First-principles data

gaseous Y(OMe)2, name: dimethoxoyttrium by PBE0-D3(BJ)//ωB97X-D3(BJ) (remark: not checked against measurements) → VIE 5.56 eV, adiabatic ionization energy 5.47 eV, vertical EA 0.64 eV, adiabatic EA 0.70 eV, vertical detachment energy of the anion 0.72 eV
gaseous GaMeI2, name: diiodo(methyl)gallium by ωB97M-V//ωB97X-D3(BJ) → VIE 9.35 eV
gaseous MoCp2(NH2)2, name: diamidobis(cyclopentadienyl)molybdenum by r2SCAN-D4//ωB97X-D3(BJ) (remark: not checked against measurements) → VIE 6.13 eV, adiabatic ionization energy (AIE) including structural rearrangement of the cation 5.89 eV
gaseous IrI(CO)2, name: dicarbonyliodoiridium by ωB97M-V//ωB97X-D3(BJ) (remark: not checked against measurements) → VIE 9.18 eV, adiabatic ionization energy 8.87 eV, adiabatic EA 2.24 eV